Zn-O bond-breaking step in the etching of In, Ga, Zn or Sn oxide (e.g. IGZO or ITO, modeled by the Zn(OH)(H<sub>2</sub>O)<sub>2</sub>-OGa(OH)<sub>2</sub>(H<sub>2</sub>O) cluster) by aqueous HF<sub>2</sub>⁻, with 3 extra explicit water molecules and 1 M etchant, route where the new group first attaches to the metal | LC-ωPBE-D3(BJ)/SMD//B3LYP-D4 (remark: this method missed its lab check; the metal has fewer neighbors than in many solids, so may react far more easily than its film; the metal may hold too few waters; ωB97M-V's barriers on metals are below measured ones; forms with a further bridge, which can be much lower, were left out) | Gibbs free energy barrier at 25 °C (largest rise from the reactants or any preceding minimum): 18.4 kJ/mol | per-bond log10 TST rate (rate in s⁻¹) for 1 M etchant at T = 25 °C: 9.6
the aqueous cleavage of the Si-C bond of Si(OH)3-CH2SiH3 (a cluster model of SiC or SiCO) by water, 2 further explicit waters, in pure water, a second alternative to the lowest path found, dissociative path | PBE0-D3(BJ)/SMD//B3LYP-D4 (remark: this method missed its lab check) | Gibbs free energy barrier at 25 °C (largest rise from the reactants or any preceding minimum): 195.1 kJ/mol
amorphous InGaZnO4, O atom (neighbours Ga at 1.83 Å (which has 4 O), Ga at 1.87 Å (4 O), In at 2.17 Å (6 O)), defect-free, quenched sample 7 | LAK ΔSCF on r2SCAN geometries (remark: not checked against measurements; a learned potential made the glass) | oxygen 1s core-level binding energy minus its mean value in the film without defects: 0.04 eV
3C-SiC (F-43m) with Ga on 1.56% of the C sites (7.6×10²⁰ cm⁻³), periodic array of neutral dopants, at the undoped r2SCAN lattice, no spin-orbit coupling | LAK on r2SCAN geometries (remark: not checked against measurements; one dopant per cell can't show mixed charge states) | host-band free-carrier density normalised to the dopant density: 0.00
zinc-blende ZnSe (No. 216), iron at an interstitial site | DD-RSH-CAM (remark: a lower state may be missing; less sure for a partly filled d or f shell; this method missed its lab check) | (+/2+) CTL above the VBM: 2.14 eV | (+/2+) CTL below the CBM: 0.94 eV
an isolated pair of neutral Cl and V atoms, lowest electronic state found, relative to the separate atoms | scalar-relativistic LDA (remark: not checked against measurements) | interaction energy at a separation of 1.8 Å: -3.600 eV | interaction energy at a separation of 2 Å: -4.888 eV
an O vacancy with added H near the interface of amorphous SiO2 on amorphous InGaZnO4, 2.2 Å into the amorphous InGaZnO4 from interface 1 | DFT (r2SCAN) (remark: one site in one model; a metastable level in HSE06; the glass itself may hold the carrier; the passivant doesn't stay bonded at the defect; includes a wider rearrangement of the stack; its depth differs with its charge; the same calculation in HSE06 missed its lab check) | Fermi level above the amorphous InGaZnO<sub>4</sub> VBM at which charge states +2 and +1 have equal formation energy: 0.62 eV
a-In–Ga–Zn–O with cation ratio In:Ga:Zn = 1:1:4, In atom (bonded to 5 O; 2.57 Å from the defect) at interstitial H (charge +1; as a hydroxyl; nearest metals Zn at 2.5 Å, In at 2.6 Å, Ga at 2.7 Å, In at 2.8 Å and Zn at 2.9 Å) | LAK on r2SCAN geometries (remark: such values missed their lab check, which had only other elements; a learned potential made the glass) | QCC C_Q for In-115: -237 MHz
CoSi<sub>2</sub>(111) (bare, Si-Co-Si termination), F atom (bonded to Si of the surface) of reacted SiF4 (split into F3Si (on Co) and F (on Si)), adsorbate coverage of 0.91 per nm² | PBEsol ΔSCF on r2SCAN+rVV10 geometries (remark: its lab check passed, but had no case like this; other products may be lower) | F 1s XPS peak position on a Fermi-referenced binding-energy scale calibrated with one measured line: 684.48 eV
β-Si<sub>3</sub>N<sub>4</sub>(0001) surface with OH and NH densities of 6.0 and 6.0 nm⁻², respectively, reaction O-H* + Ru(cymene)(chd) → O-Ru(cymene)(chd·H)* (Ru(cymene)(chd) = (1,3-cyclohexadiene)(p-cymene)ruthenium), 1.50 nm² surface unit cell | HSE06-D3(BJ)//r2SCAN+rVV10 (remark: r2SCAN+rVV10 missed its lab check on barriers; a lower path may exist; the slab has a lower form) | transition-state energy relative to the adsorbed state: 1.59 eV | energy of the transition state with respect to the separated reactants: 0.67 eV
free pair of neutral calcium atoms, lowest of the calculated electronic states | scalar-relativistic r2SCAN | energy of the highest occupied orbital at an internuclear distance of 0.5 Å: -5.22 eV | energy of the highest occupied orbital at an internuclear distance of 0.6 Å: -6.15 eV | energy of the highest occupied orbital at an internuclear distance of 0.7 Å: -5.39 eV | energy of the highest occupied orbital at an internuclear distance of 0.8 Å: -4.03 eV | energy of the highest occupied orbital at an internuclear distance of 0.9 Å: -4.35 eV | energy of the highest occupied orbital at an internuclear distance of 1 Å: -3.74 eV
amorphous In-Ga oxide (In:Ga = 1:5), O atom (bonded to 1 In and 2 Ga; 3.08 Å from the defect) at an O vacancy (charge 0; the missing O was bonded to 4 Ga; nearest metals Ga at 1.3 Å, Ga at 1.6 Å, Ga at 2.3 Å, Ga at 2.3 Å and Ga at 3.4 Å) | DFT (r2SCAN) (remark: such values missed their lab check; a learned potential made the glass) | ¹⁷O QCC (C_Q): 2.61 MHz | electric field gradient asymmetry parameter: 0.53
adsorbed cyclic CH<sub>2</sub>CH<sub>2</sub>CH<sub>2</sub>CH<sub>2</sub>CH<sub>2</sub> on the Si-terminated RhSi(011) surface (MnP structure type, lattice parameters b < a < c) | detailed balance with unit sticking on rev-vdW-DF2 (remark: this method missed its lab check on binding energies) | desorption rate constant at 200 °C, log10(k/s⁻¹): 11.1 | desorption rate constant at 300 °C, log10(k/s⁻¹): 11.9 | desorption rate constant at 400 °C, log10(k/s⁻¹): 12.4
gaseous TaF5(NH3)⁺, doublet, in loosely held pieces, cation of: amminepentafluorotantalum | ωB97X-D3(BJ) | shortest tantalum–fluorine distance: 1.836 Å | Ta–N distance: 4.554 Å
the reaction Al(N(CH3)2)2Cl* → Al(N(CH3)2)Cl* + N(CH3)2* on Al-terminated RuAl(100) | rev-vdW-DF2 (remark: this method missed its lab check) | energy barrier for the surface reaction from the adsorbed initial state: 1.01 eV | apparent activation barrier, referenced to the gas-phase reactant: -2.17 eV
bare Ru(0001) versus amorphous SiO2 with 4.1 OH per nm², initial uptake of (1-ethyl-1,4-cyclohexadiene)(ethylbenzene)ruthenium after the inhibitor (dimethylamino)trimethylsilane (100 Pa; a layer with a one-molecule gap in each cell wherever it stays), precursor at 10 Pa | transition-state theory on optB88-vdW//r2SCAN+rVV10 (no better than guessing on published processes) (remark: r2SCAN+rVV10 missed its lab check on sticking probabilities; first steps on ideal surfaces, not a film's selectivity; one patch of a glass that a learned potential made; the limits are for a further step that takes 1 s or no time; the reference surface relaxed to a lower form; the slab has a lower form; this approach missed its lab check on selectivity; uptake on Ru(0001) may be too high; uptake on SiO2 is rough) | lower bound on the base-10 logarithm of the uptake rate on Ru(0001) relative to SiO<sub>2</sub> at 150 °C: 6.3 | lower bound on the base-10 logarithm of the uptake rate on Ru(0001) relative to SiO<sub>2</sub> at 250 °C: 5.1 | upper bound for the uptake rate on Ru(0001) relative to that on SiO<sub>2</sub>, as log10, at 150 °C: 16.3 | upper bound for the uptake rate on Ru(0001) relative to that on SiO<sub>2</sub>, as log10, at 250 °C: 17.1